Computed values

* intermediate in the aqueous oxidation of the Si-H bond of SiH2(GeH3)-H (a cluster model of SiGe) by H2O2 with HF, 3 further explicit waters, etchant at 1 mol/L, its parts already together, multistep oxidation; at this point: adduct: B3LYP-D4/C-PCM silicon–hydrogen separation along the bond to the leaving group 1.493 angstrom, length of the new Si-O bond 2.013 angstrom, bond angle between the newly attached and departing groups 78 deg